{"compound": "perovskite (CaTiO3)_8 containing 1 Ca-site Nd and 1 Ti-site Al", "system": "one quasi-random cell, stress-free", "method": "r2SCAN+rVV10", "remark": "not checked against measurements; the perovskite cell's tilts and polarity may come from its cation order", "ΔE vs. 0.875 CaTiO3 (perovskite) + 0.125 NdAlO3 (perovskite) [meV per formula unit]": 27.0}